Calculated properties

[HSE06] Ga3P2As in P3m1, No. 156, Ga(i)^{×}, 48-atom cell, from the pure elements (remark: doubtful: it includes the strain energy of another functional's geometry): E_f = 3.43 eV
[r²SCAN+rVV10+SOC] ScCu9In2 in C2/m, No. 12, v(In)^{×}, 36-atom cell, from the pure elements (remark: doubtful: it includes the strain energy of another functional's geometry): E_f = 1.58 eV
[SCAN+rVV10] Ti2Ru2NiAl in P3m1, No. 156, v(Ru)^{×} (next to 3 Al, 3 Ni, 3 Ru and 5 Ti), 36-atom cell, from the pure elements (remark: doubtful: it includes the strain energy of another functional's geometry): E_f = 1.92 eV
[HSE06] In2Ga2P3As in Fmm2, No. 42, As(i)^{×}, 32-atom cell, from the pure elements (remark: doubtful: it includes the strain energy of another functional's geometry): E_f = 3.14 eV
[PBEsol] Rb4AuICl2 in P2/m, neutral I vacancy, 32-atom cell, from the pure elements: E_f = 3.49 eV
[optB88-vdW] HfPt4S2Se8 in P-3m1, No. 164, Li(i)^{×}, 45-atom cell, from the pure elements (remark: doubtful: it includes the strain energy of another functional's geometry): E_f = -1.42 eV
[MACE-MPA-0 (machine-learned potential)] ScRh2Si in I4/mmm, neutral Sc-on-Rh antisite, 32-atom cell, from the pure elements (remark: doubtful: it relaxed to a cell whose proportions differ from the given one's by over 8%): E_f = 1.48 eV
[PBEsol] La3AgAl3Ge2 in P31m, No. 157, Ag(Al)^{×}, 27-atom cell, from the pure elements: E_f = 0.11 eV